SrZnO2 (space group P3121), (10-10) surface, 11.4 Å film
functional: GGA-PBEsol
surface energy: 0.99 J/m²

cubic AlAu$_2$Ti (space group Fm$\bar{3}$m), Ag replacing Au, sublattice concentration 1/16
functional: PET-OMat-S (machine-learned potential)
substitution energy: 0.56 eV